Computed values

Crystal  System  Theory  Remark  Result
CH3C(CH2)CH3_ad → CH3C(CH)CH3_ad + H_ad on Al-terminated γ-TiAl (110)  -  r2SCAN+rVV10//rev-vdW-DF2  the same calculation in rev-vdW-DF2 missed its lab check; the slab's lower magnetic state isn't used  activation barrier from the adsorbed reactant 0.81 eV; energy of the transition state relative to the gas-phase reactant 0.25 eV
reaction Mo(CH2CHCH2)Cp(CO)2* → Mo(CH2CHCH)Cp(CO)2* + H* on Mo(110) precovered with 11.4 H per nm²  cell cross-section 1.75 nm^2  r2SCAN+rVV10//rev-vdW-DF2  the same calculation in rev-vdW-DF2 missed its lab check on clean surfaces' barriers; an adsorbed state may be short-lived  activation barrier from the adsorbed reactant 0.44 eV
reaction AlH3(N(CH3)3)* → AlH3* + N(CH3)3* on Al/Ni-terminated NiAl(110) precovered with 3.7 (Cp) per nm²  cell cross-section 1.64 nm^2  r2SCAN+rVV10//rev-vdW-DF2  the same calculation in rev-vdW-DF2 missed its lab check on clean surfaces' barriers; only an estimate, as no saddle converged  activation barrier from the adsorbed reactant 0.85 eV; energy of the transition state relative to the gas-phase reactant -0.31 eV
the reaction OCHCHCO* → OCCHCO* + H* on Co(0001)  -  rev-vdW-DF2  this method missed its lab check  activation barrier from the adsorbed reactant 0.26 eV; energy of the transition state relative to the gas-phase reactant -1.82 eV